cubic Na3SbSe4, (001) biaxial strain, ε = -2.4% by HSE06 → calculated band gap 1.75 eV
Co2MoHfSi2 in Pmc21, (001) biaxial strain, ε = +0.75% by GGA-PBE → calculated band gap 0.00 eV
Sn2CGe in P3m1 by GGA-PBEsol (remark: without LO-TO splitting) → top optical phonon 554 cm-1
Ti3HfSi4 in P21/m, (001) biaxial strain, ε = +1.5% by GGA-PBE → lattice constant a 6.748 Å, lattice constant b 3.739 Å, lattice constant c 10.09 Å, density 5.666 g/cm³, mean distance to the nearest neighbour 2.524 Å, shortest distance from Si to its first shell of neighbours 2.401 Å
AlInPSb in P3m1, (11-20) plane strained biaxially by +2.25%, remaining dimensions unchanged by GGA-PBEsol (remark: without LO-TO splitting) → top optical phonon 379 cm-1
Cd8S2Se3Te3 in Pm by GGA-PBE → lattice constant a 7.707 Å, lattice constant b 4.451 Å, lattice constant c 14.52 Å, density 5.276 g/cm³, mean distance to the nearest neighbour 2.670 Å, β of the conventional cell 90.03 °
CrNbS2Se2 in P2/m, -1.2% uniaxial strain along [010] by rev-vdW-DF2 → volume 19.4 Å³/atom
scheelite-type ZrSiO4, (100) plane strained biaxially by +2%, remaining dimensions unchanged by GGA-PBEsol → mean distance to the nearest neighbour 1.753 Å, shortest distance from O to its first shell of neighbours 1.672 Å, longest distance from O to its first shell of neighbours 1.674 Å
MoPtTe4 in P2/m by PET-OMat-S (machine-learned potential) (remark: doubtful: it includes the strain energy of another functional's geometry) → energy of formation -0.16 eV/atom
ZrHfO4 in P-4m2, +3.38% shear, axes [110] and [001] by PW91 → calculated smallest direct gap 4.340 eV
SiGe2C in P-4m2, +1.5% uniaxial strain along [100] by PET-MAD-S 1.6 (machine-learned potential) → volume 16.5 Å³/atom
Fe3Ag2Na4O6 in C2/c by r²SCAN → largest spin moment on one atom 3.580 μB